{"formula": "Mg12Zn2In3Ga", "sg": "P-6", "case": "+2% isotropic strain within the (10-10) plane", "xc": "r²SCAN", "DOS near E_F (about ±0.4 eV) [states/eV per atom]": 0.366, "strain energy E_s [meV atom⁻¹]": 4.396, "mean in-plane stress σ_∥ (positive = tensile) [GPa]": 1.503}
{"formula": "MgCo3V4O12", "sg": "Im-3", "xc": "r²SCAN", "remark": "doubtful", "DOS near E_F (about ±0.4 eV) [states/eV per atom]": 0.530, "spin polarization near E_F [%]": 65.44}
{"formula": "Al2In4N3As3", "sg": "Amm2", "xc": "HSE06+D3(BJ)", "DOS near E_F (about ±0.4 eV) [states/eV per atom]": 0.078}
{"formula": "BaSrCu3O5", "sg": "Pm", "xc": "DFT-LDA", "DOS near E_F (about ±0.4 eV) [states/eV per atom]": 0.314}